Calculated properties

With r2SCAN+D3(BJ), we obtain for Bi2CuInO2S2 [P-4m2, tetragonal] (cell parameters taken from LiCuBi2O2S2) a D(E) averaged from about 0.2 eV below to about 0.2 eV above E_F of 0.314 states/eV per atom.
Calculations on TiCo5 [F-43m] (+1.5% biaxial strain in the (001) plane) with LDA yield an average volume per atom of 11.1 Å³/atom.
With MACE-MPA-0 (machine-learned potential), we obtain for InNbTaB [P-3m1, trigonal] (cell parameters taken from TaNbInC) a Hill-averaged shear modulus G_H of 73.84 GPa, a modulus of elasticity (Hill average) of 194.5 GPa, an elastic stiffness constant C11 of 262.2 GPa, an elastic stiffness constant C12 of 132.0 GPa, an elastic stiffness constant C13 of 131.6 GPa and an elastic stiffness constant C33 of 279.0 GPa.
Calculations on Sr2SbTaO6 [Fm-3m, cubic] (pressure: 6 GPa) with r²SCAN yield a density ρ of 6.667 g/cm3, a mean nearest-neighbour distance of 2.180 angstrom and a shortest interatomic distance involving Ta of 1.962 angstrom.
With HSE06, we obtain for Ag2SiSe3 [Cc] a calculated min. direct gap of 2.191 eV.
With r2SCAN+rVV10, we obtain for SnSi4O9 [C2, monoclinic] (pressure: 1.5 GPa) an average volume per atom of 10.9 Å³/atom.
With PBEsol, we obtain for KCNO [Pbcm, orthorhombic] an average volume per atom of 16.0 Å³/atom.
With PBEsol, we obtain for La2LuYO6 [P-3m1, trigonal] a bulk modulus B of 109 GPa.
With PBEsol, we obtain for RbCoSe2 [C2/c] a total magnetic moment per atom of 0.00 μB/atom.
With PBEsol, we obtain for NdSb2O4Cl [P4/mmm] an average volume per atom of 15.7 Å³/atom.
With MACE-MPA-0 (machine-learned potential), we obtain for VMgO3 [Cmcm, orthorhombic] (biaxially strained by +1.6% in the (100) plane) an energy relative to the unstrained structure of 5.295 meV atom⁻¹ and a half-trace of the in-plane stress tensor (compression negative) of 3.560 GPa.
Calculations on PdRu3Sc4 [Cmmm, orthorhombic] with PET-OMat-S (machine-learned potential) yield a bulk modulus B of 132 GPa.
With GW (G0W0@PBE), we obtain for Ge2SeTe [P21/m, monoclinic] (under +2.25% shear between [100] and [010]) (remark: doubtful: the step to a band edge, which was taken from another method's bands, may not hold here) a calculated min. direct gap of 0.422 eV.
Calculations on PdTiGe [Pnma, orthorhombic] with SevenNet-0 (machine-learned potential) yield a formation enthalpy of -0.75 eV/atom.
Calculations on Mg3Co2Y [P6/mmm, hexagonal] with HSE03 yield an average volume per atom of 19.7 Å³/atom.
Calculations on TiHf3O8 [Cmmm, orthorhombic] with PBEsol (remark: doubtful) yield a harmonic mean of the directional hole effective masses of 0.683 mₑ.